First-principles data

Compound & System & Theory & net Bader charge of the adsorbate [e] & Δφ on adsorption [eV] & Harmonic ν$_{max}$ of the adsorbate [cm^-1] \\
\hline
NH$_{3}$ adsorbate on ruthenium (0001) with ethylbenzene preadsorbed at an areal density of 1.3 nm⁻² & 1.59 nm² cell, PhEt: ethylbenzene & rev-vdW-DF2 & 0.10 & -0.33 & 3423 \\